Calculated properties

ThOF2 [Pm, monoclinic] | r2SCAN | crystallographic density Dx: 7.65 g/cm3 | cohesive energy per atom: 6.92 eV/atom [experimental value: ThOF2 (phase not stated): density = 9.1 g/cm³]
NaMn2Ge2 [I4/mmm, tetragonal] | r2SCAN | crystallographic density Dx: 4.91 g/cm3 | ΔE vs. competing phases: 25 meV atom⁻¹ | cohesive energy per atom: 3.23 eV/atom | N(EF): 0.43 per eV per atom
Hg3SO4 [P-1, triclinic] | r2SCAN+D4 | crystallographic density Dx: 8.07 g/cm3 | ΔE vs. competing phases: 16 meV atom⁻¹
WOCl3 [P42/mnm], no spin | r2SCAN+rVV10 | crystallographic density Dx: 4.70 g/cm3 | cohesive energy per atom: 4.52 eV/atom
PbCdS2 [Cm, monoclinic] | r2SCAN | crystallographic density Dx: 6.21 g/cm3
BaThF6 [C2, monoclinic] | r2SCAN | crystallographic density Dx: 6.73 g/cm3 | ΔE vs. competing phases: -30 meV atom⁻¹ | cohesive energy per atom: 6.04 eV/atom [experimental value: BaThF6 (phase not stated): density = 6.7 g/cm³]
Al2(BO3)F3 [P321, trigonal] | r2SCAN | crystallographic density Dx: 3.61 g/cm3 | ΔE vs. competing phases: 18 meV atom⁻¹ | cohesive energy per atom: 6.10 eV/atom
Cs2LiVS4 [Fddd] | PBE | crystallographic density Dx: 2.90 g/cm3 | ΔE vs. competing phases: -39 meV atom⁻¹ | cohesive energy per atom: 3.82 eV/atom
VPO4·H2O [C2/c] | r2SCAN+U+rVV10 | crystallographic density Dx: 3.16 g/cm3 | ΔE vs. competing phases: -19 meV atom⁻¹
Sr2Ni3O6 [R-3c, rhombohedral] | r2SCAN+U | crystallographic density Dx: 5.50 g/cm3 | ΔE vs. competing phases: 206 meV atom⁻¹
CsLaS2 [R-3m, rhombohedral] | r2SCAN | crystallographic density Dx: 4.24 g/cm3 | ΔE vs. competing phases: -143 meV atom⁻¹ | cohesive energy per atom: 4.81 eV/atom
CsCl-type RbBr [Pm-3m, cubic] | r2SCAN+rVV10 | crystallographic density Dx: 4.06 g/cm3 | ΔE vs. competing phases: -315 meV atom⁻¹ | cohesive energy per atom: 3.14 eV/atom [experimental value: RbBr (Fm-3m): density = 3.35 g/cm³ (single crystal, 300 K), cohesive energy = 3.05 eV per atom]
LuPt2Al [P63/mmc, hexagonal] | r2SCAN | crystallographic density Dx: 13.70 g/cm3 | ΔE vs. competing phases: 16 meV atom⁻¹ | cohesive energy per atom: 6.10 eV/atom | N(EF): 0.54 per eV per atom
BaPd3Pb2 [P6/mmm, hexagonal] | r2SCAN | crystallographic density Dx: 10.02 g/cm3 | ΔE vs. competing phases: 40 meV atom⁻¹ | cohesive energy per atom: 3.79 eV/atom | N(EF): 0.49 per eV per atom
CaMgSn [Pnma] | r2SCAN | crystallographic density Dx: 3.76 g/cm3 | cohesive energy per atom: 3.00 eV/atom | N(EF): 0.04 per eV per atom
Cs2NiO2(O2) [C2/c, monoclinic] | r2SCAN+U | crystallographic density Dx: 4.05 g/cm3 | ΔE vs. competing phases: 29 meV atom⁻¹